With HSE, we obtain for HgAl2Se4 [Fd-3m] a calculated least direct gap of 1.46 eV.
With GGA-PBE, we obtain for samarium(II) telluride [Fm-3m] (remark: 4f moments left out) a magnetic moment of 0.00 μB per atom.